Computed values

wurtzite CdSe (space group P63mc), +6.75% shear strain between [0001] and [11-20]; bond-order (force field); energy relative to the unstrained cell 7.310 meV/atom; shear stress 1.290 GPa
rhombohedral InAl3BAs5 (space group R3m), applied [11-20]–[1-100] shear of +1.5%; MACE-MPA-0 (machine-learned potential); energy relative to the unstrained cell 0.494 meV/atom; shear stress 0.463 GPa
monoclinic Ga6As3P2Sb (space group Cm), uniaxially strained by +1% along [001]; GFN1-xTB (tight binding); energy relative to the unstrained cell 0.694 meV/atom; uniaxial stress, positive in tension 0.872 GPa
rock-salt CdS, -1.5% isotropic strain within the (110) plane; DFT-r2SCAN; energy relative to the unstrained cell 4.538 meV/atom; mean in-plane stress, positive in tension -2.204 GPa